| Crystal | Case | Functional | Remark | Log10 of the prefactor of the reaction from the adsorbed state in s⁻¹ (250 °C) | Log10 of the rate constant of the reaction from the adsorbed state in s⁻¹ (250 °C) |
|---|---|---|---|---|---|
| bare Mo(110) surface | reaction SiMe3Cl → C3H8ClSi* + H* (by C-H scission; SiMe3Cl = chlorotrimethylsilane), lateral cell area 1.12 nm², under 10 Pa of gas | transition-state theory on r²SCAN+rVV10 | this method missed its lab check on sticking probabilities; with estimated vibrations | 12.2 | 8.1 |
| methylated amorphous SiO2 (a model of SiOCH), with 2.8 Si-CH3 and 1.4 OH per nm² | reaction HCOOH → CH2O2(CH3)* (in which the surface's Si-C bond parts, with what it took from the surface in brackets), 1.45 nm² cell, gas at 10 Pa | transition-state theory on r²SCAN+rVV10 | this method missed its lab check on sticking probabilities; one patch of a glass that a learned potential made; the slab may have a lower form; with estimated vibrations | 11.4 | -18.3 |